Crystal, Space group, Case, Functional, Remark, Step-induced dipole moment μ per edge repeat (μ > 0 lowers the work function) [D]
Co, Fm-3m, "B step (close-packed, with a triangular microfacet) on the (111) surface, unreconstructed, one layer high, from the vicinal (553) surface with terraces 9.2 Å wide", r2SCAN+rVV10 on rescaled PBEsol geometries, such dipoles came out smaller than the few measured ones, 0.215
TiN, Fm-3m, "A step (close-packed, with a square microfacet) on the Ti-ended (111) surface, unreconstructed, one layer high, from the vicinal (113) surface with terraces 4.3 Å wide, lowest-energy edge termination in PBEsol at midway chemical potentials, whose least coordinated atom is N with 3 neighbours, with 1.3 more N atoms per period than the crystal and its terraces would have", RPBE on rescaled PBEsol geometries, such dipoles came out smaller than the few measured ones, 0.066
molybdenum disilicide, -, "step edge parallel to [1-10] between (110) terraces, C11b structure, unreconstructed, one layer high, from the vicinal (3 3 -2) surface with terraces 11.7 Å wide, lowest-energy edge termination in PBEsol at midway chemical potentials, whose least coordinated atom is Si with 5 neighbours, with 1 more Si atom per period than the crystal and its terraces would have", RPBE on rescaled PBEsol geometries, such dipoles came out smaller than the few measured ones, -0.186
nickel, Fm-3m, "[11-2]-oriented open step edge on the (111) face, unreconstructed, one layer high, from the vicinal (243) surface with terraces 7.3 Å wide", DFT (PBEsol), such dipoles came out smaller than the few measured ones, 0.314